Calculated properties

Within transition-state theory on optB88-vdW//r²SCAN+rVV10, the reaction [C6H4N3]* + MoO2Cl2 → Cl* + [C6H4N3]MoO2Cl at a full inhibitor layer of benzotriazole (bound by benzotriazole + OH* → C6H4N3* + H2O; 2.1 per nm²), less one molecule per cell, on a-SiO₂ slab with 4.1 surface OH per nm² (1.45 nm² slab cell, gas phase at 10 Pa) (remark: not checked against measurements; an unconfirmed saddle; one patch of a glass that a learned potential made; the reference layer relaxed to a lower form; the separated products may be too high; the slab has a lower form; with estimated vibrations) is found to have a log10 of the net rate per site in s⁻¹ at 250 °C, ignoring competing reactions of -6.8, a log10 of the net rate per site in s⁻¹ at 400 °C, ignoring competing reactions of -5.4 and a log10 of the net rate per site in s⁻¹ at 550 °C, ignoring competing reactions of -4.4.